Calculated properties

MACE-MPA-0 (machine-learned potential) gives AlCu in Pm-3m an E − E(P1̄) of 61.49 meV per atom.
r2SCAN gives Al₂SiO₅ in Cmcm an E − E(P1̄) of 110.8 meV per atom.